Formula, Symmetry, System, Functional, Calculated band gap [eV]
K2YBiS4, P2/m, -, PBE0, 3.54
aluminum arsenate, C222_1, "ε_biax = -3% in the (001) plane, all other strains zero", hybrid DFT (HSE06), 6.24
Au7Al, P-1, -, hybrid DFT (HSE06), 0.00
iron antimonate, I4_1md, -, PBEsol+DMFT, 1.29
C10H12O8, P-1, at p = 1.5 GPa, HSE06+D3(BJ), 4.58
ordered In0.5Al0.5BSb2, I-42m, -, v2-sregTM, 0.00
MnWP2, P63/mmc, -, hybrid DFT (HSE06), 0.00
O'3-sodium nickel oxide, C2/m, "(001) biaxial strain, ε = +1.5%", DFT (LDA), 0.00